{"formula": "K6Ge2O7", "sg": "P2_1/c", "xc": "r2SCAN shifted to the HSE06 gap", "refractive index at long wavelengths": 1.60, "electronic permittivity": 2.57, "refractive index at 589 nm": 1.62, "birefringence at long wavelengths": 0.015, "birefringence at 589 nm": 0.016, "Abbe number": 44}